[PBEsol] La₃P₂O [No. 71]: bulk modulus B_0 = 88 GPa
[PBEsol] GaAgPdCa [No. 160]: bulk modulus B_0 = 56 GPa
[PBEsol] InHfY₂N [No. 123]: bulk modulus B_0 = 109 GPa
[PET-OMat-S (machine-learned potential)] Zr3In2Ga [P4/mmm]: bulk modulus B_0 = 94 GPa
[PBEsol] CrZr₂N [No. 166]: bulk modulus B_0 = 134 GPa
[PBEsol] MgCdHgZnSe4 [Pm]: bulk modulus B_0 = 53 GPa
[PBEsol] CdZn₃Ca₂Se₄Te₂ [No. 1]: bulk modulus B_0 = 42 GPa
[rev-vdW-DF2] AlIrRuTi [No. 216]: bulk modulus B_0 = 234 GPa
[HISS] Ga₂ScMg [No. 123]: bulk modulus B_0 = 75 GPa
[MACE-MPA-0 (machine-learned potential)] NiPt₂CoFe₂ [No. 99]: bulk modulus B_0 = 216 GPa
[PBEsol] GaIn₃As₂Sb₂ [No. 8]: bulk modulus B_0 = 51 GPa
[HSE06] InNi₆Sb [No. 187]: bulk modulus B_0 = 180 GPa
[optB88-vdW] Sr₂PBr [No. 141]: bulk modulus B_0 = 35 GPa
[PBEsol] Al₅RhLa [No. 123]: bulk modulus B_0 = 93 GPa
[PET-OMat-S (machine-learned potential)] SnZnHfSc [No. 99]: bulk modulus B_0 = 81 GPa
[Stillinger-Weber (force field)] Hg₇Se₅Te₂ [No. 160]: bulk modulus B_0 = 48 GPa
[r2SCAN] AuSrBaP [No. 216]: bulk modulus B_0 = 45 GPa
[PBEsol] ZnCuBa₂ [No. 160]: bulk modulus B_0 = 15 GPa
[PBEsol] SrTa₂O₆ (strontium metatantalate) [No. 123]: bulk modulus B_0 = 212 GPa
[MACE-MPA-0 (machine-learned potential)] Sn₂Mo₃V₃ [No. 155]: bulk modulus B_0 = 174 GPa
[PBEsol] Ru₃Ni₃Zr₄Hf₂ [No. 139]: bulk modulus B_0 = 176 GPa
[PBEsol] K3RbMg4Bi4 [I4mm]: bulk modulus B_0 = 21 GPa
[HSE06] Ta5Fe [P4/mmm]: bulk modulus B_0 = 171 GPa
[PBEsol] PdMg₃Ca₂ [No. 166]: bulk modulus B_0 = 42 GPa
[PBEsol] Au₃Pt₂Sr [No. 191]: bulk modulus B_0 = 137 GPa
[PBEsol] BaSrAgBi [F-43m]: bulk modulus B_0 = 33 GPa
[rVV10] Bi₂STeCl₂ [No. 156]: bulk modulus B_0 = 27 GPa
[PBEsol] AuY₂Ge [No. 38]: bulk modulus B_0 = 88 GPa
[SevenNet-l3i5 (machine-learned potential)] Zn₂AgCu₂Ca [No. 164]: bulk modulus B_0 = 69 GPa
[Stillinger-Weber (force field)] HgZnSe₂ [No. 8]: bulk modulus B_0 = 58 GPa
[PBEsol] NiPt₂Nb [No. 119]: bulk modulus B_0 = 265 GPa
[PET-OMat-S (machine-learned potential)] MgZn4S3Te2 [I-4m2]: bulk modulus B_0 = 53 GPa